Computed values

formula, case, theory, remark, harmonic wavenumber [cm-1]
α-cristobalite SiO2(101) with 4.9 single silanols per nm², "band of the Si-O stretch of OH bonded to Si (mixed with the motion of the slab's own bonds; one mode per cell) at the reacting site after the step O-HfCl3* + H2Se → O-HfCl2(SeH)* + HCl (earlier: HfCl4 binds at O-H and loses Cl as HCl), 1.6 nm² cell", rev-vdW-DF2, such values missed their lab check in r2SCAN+rVV10; the product may have lower forms, 916